* alpha-GaN, F_N center, charge +2, C3v symmetry: PBEsol at r²SCAN's lattice average distance between the defect F and its 4 neighbouring Ga atoms in a supercell of 72 lattice sites sampled at a single k-point 2.212 angstrom